First-principles data

PBEsol ΔSCF on HSE06 geometries predicts that an Al atom (bonded to 1 H at 1.71 Å and 5 O at 1.82 to 1.92 Å; bonded to the added H; 0.1 Å into the amorphous Al2O3 from the interface) at interstitial H (charge -1; 0.3 Å into the amorphous ZrO2 from the interface) in a stack of amorphous Al$_2$O$_3$ with an amorphous ZrO$_2$ overlayer (remark: atoms' shifts narrowly missed their lab check; one small model of the interface; the frozen core made Al's shifts 12% off in test molecules) has a core-level Al 2p binding-energy shift (relative to the mean line inside the amorphous Al2O3 without the defect) of -1.33 eV, an initial-state part of the Al 2p shift (relative to the mean line inside the amorphous Al2O3 without the defect) of -0.82 eV and a final-state (screening) part of the Al 2p shift (relative to the mean line inside the amorphous Al2O3 without the defect) of -0.51 eV. r2SCAN on r2SCAN+rVV10 geometries predicts that a C atom (in C2H5; bonded to 2 H and C, and to Si of the surface) of reacted C2H4 (turned into C2H5 (with H from the slab, on Si)) on H/Si$_{0.5}$Ge$_{0.5}$(100)-(2×1) with two H per dimer, one on each atom (surface coverage 0.82 nm⁻²) (remark: one random arrangement of the alloy; other products may be lower) has a Bader charge of C (ground state) of -0.60 e, a Bader charge of C (with the core hole, counting its charge) of -1.35 e and an adsorbate's gain of Bader electrons with the core hole (which overstates the charge transfer) of 0.30. PBEsol on HSE06 geometries gives interstitial Fe ($\mathrm{Fe_{i}}$) in corundum (aluminium oxide) (charge +1, spin 3/2, about Ci symmetry, nucleus: Al with 6 O at 1.84 to 1.97 Å, 3.68 Å from the atom with the most spin, mean of 2 alike) (remark: the sign means little, as η is near 1) a quadrupole coupling eQVzz/h of ²⁷Al of -2.24 MHz. PBE0-D3(BJ)//ωB97X-D3(BJ) predicts that the dissociation of gaseous TiCl$_4$(PH$_3$) into TiCl$_4$ and PH$_3$ (remark: not checked against measurements) has a bond dissociation energy at 0 K of 0.24 eV. hybrid DFT (HSE06) predicts that a Fe atom occupying a Zr lattice site ($\mathrm{Fe_{Zr}}$) in monoclinic zirconium oxide (space group P2$_1$/c, monoclinic) (lowest-energy structure taken separately for each charge) (remark: the supercell may bias an open shell's anisotropy; not checked against measurements) has a lowest principal value of the elastic dipole (positive if it expands the crystal) (charge -1, Fermi level at the valence band top) of -6.8 eV, a middle principal value of the elastic dipole (positive if it expands the crystal) (charge -1, Fermi level at the valence band top) of -3.8 eV and a highest principal value of the elastic dipole (positive if it expands the crystal) (charge -1, Fermi level at the valence band top) of -0.3 eV. transition-state theory on RPBE//r2SCAN+rVV10 gives the reaction SiH2Cl2(g) → SiHCl2* + H* (dissociative adsorption; SiHCl2 goes to the Ge atom and H to the Si atom) at the two atoms of one dimer (bare Si and bare Ge) on clean 2×1 surface of pseudomorphic Si$_{0.75}$Ge$_{0.25}$(001) with the Si in-plane lattice parameter (in-plane strain −1.0%) (2.36 nm² supercell) (remark: r2SCAN+rVV10 missed its lab check on barriers; one random arrangement of the alloy) a log10 of the rate of crossing the barrier in s⁻¹ (from the gas at 1 Torr, per free site, 400 °C) of -4.0, a log10 of the rate of crossing the barrier in s⁻¹ (from the gas at 1 Torr, per free site, 600 °C) of -2.7, a log10 of the rate of crossing the barrier in s⁻¹ (from the gas at 1 Torr, per free site, 800 °C) of -1.8 and a log10 of the rate of crossing the barrier in s⁻¹ (from the gas at 1 Torr, per free site, 1000 °C) of -1.2. r2SCAN-D4//ωB97X-D3(BJ) gives the gas-phase dissociative electron attachment e⁻ + Ga(Me-amd) → Ga + Me-amd⁻ (Me-amd: N,N'-dimethylacetamidinato) (remark: not checked against measurements) a thermochemical threshold energy at 0 K of 1.97 eV. optB88-vdW//rev-vdW-DF2 predicts that isomerization of cyclic CCCCHCH(ads) to CCHCHCC(ads) over Al/Ir-terminated IrAl (110) (remark: the same calculation in rev-vdW-DF2 missed its lab check) has an activation barrier from the adsorbed reactant of 0.80 eV. harmonic transition-state theory on r2SCAN+rVV10//rev-vdW-DF2 gives the reaction Rh(cyclo[CH2CHCHCHCHCH])(EtCp)* → Rh(EtCp)* + cyclo[CH2CHCHCHCHCH]* on Rh(111) (remark: the same calculation in rev-vdW-DF2 missed its lab check on barriers; an earlier saddle may be higher; the slab's lower magnetic state isn't used) a log10 of the forward rate constant in s⁻¹ (200 °C) of 5.5, a log10 of the forward rate constant in s⁻¹ (300 °C) of 6.8, a log10 of the forward rate constant in s⁻¹ (400 °C) of 7.7 and a log10 of the backward rate constant in s⁻¹ (300 °C, per site at unit coverages) of 2.9. PBE0-D3(BJ)//ωB97X-D3(BJ) gives the gas-phase dissociation Hnacnac → nacnac + H (parent molecule: N,N'-dimethyl-2,4-pentanediimine (enamine), nacnac: the neutral radical of the N,N'-dimethyl-2,4-pentanediiminato ligand) (remark: not checked against measurements) a bond dissociation energy at 0 K of 3.81 eV. RPBE on rescaled r2SCAN geometries gives a free-standing 1.15 nm diameter [110] nanowire of NiAl (space group Pm-3m) (36 atoms per repeat, as Al18Ni18, 300 K, current along the wire) (remark: not checked against measurements; functionals differ widely on its moments; its moments gain little, and may vanish with more k-points) a ballistic conductance (Fermi level shifted by -0.2 eV) of 10.5 G₀, a ballistic conductance (Fermi level shifted by -0.1 eV) of 12.3 G₀, a ballistic conductance (Fermi level shifted by +0.1 eV) of 10.1 G₀ and a ballistic conductance (Fermi level shifted by +0.2 eV) of 9.97 G₀. LAK ΔSCF on r2SCAN geometries gives a Ga atom (neighbours O at 1.83, 1.84, 1.88 and 1.91 Å; nearest metal Ga at 2.83 Å; 2.77 Å from the defect) at interstitial H (charge +1; as a hydroxyl; nearest metals Ga at 2.4 Å, Ga at 2.5 Å, In at 2.5 Å, Ga at 2.8 Å and Ga at 2.9 Å) in amorphous ternary oxide containing indium and gallium in a mole ratio of 1 to 5 (remark: not checked against measurements; a learned potential made the glass; without the cell's charged background, about 0.2 eV higher per unit of positive charge) a core-level Ga 2p binding-energy shift (relative to its element's mean in the defect-free film) of 0.10 eV.